DFT results

- (100)-oriented CaPdAlSi2 surface (I-4m2), 8.1 Å thick film: HSE06 work function Φ 4.04 eV
- (100)-oriented FeIr2Rh surface (I-4m2), 3.8 Å thick film: optB88-vdW work function Φ 4.63 eV
- (110)-oriented GaSn2Sb surface (I-42d), 4.5 Å thick film: optB88-vdW work function Φ 4.37 eV
- (010)-oriented MnFe4 surface (Fmmm), 5.9 Å thick film: AM05 (remark: doubtful) work function Φ 4.67 eV
- NbWMo2 (F-43m), (110) surface, 9.0 Å film: PBEsol work function Φ 4.66 eV
- Sc2AsSe (R-3m), (11-20) surface, 9.5 Å film: HISS work function Φ 3.19 eV
- (110)-oriented Ti4Ga5Sn surface (P4/m), 17.9 Å thick film: PBEsol work function Φ 3.75 eV
- Hf5In (P4/mmm), (110) surface, 6.6 Å film: r2SCAN work function Φ 3.99 eV
- (100)-oriented Ca5LaN4 surface (C2/m), 7.6 Å thick film: HSE06 work function Φ 3.14 eV
- IrRhGe4 (I41/amd), (110) surface, 8.3 Å film: PBEsol work function Φ 4.73 eV
- (110)-oriented NbPd2 surface (I4/mmm), 9.4 Å thick film: r²SCAN+rVV10 work function Φ 4.79 eV
- (100)-oriented SmCoSb2 surface (P4/nmm), 8.6 Å thick film: PBEsol work function Φ 3.72 eV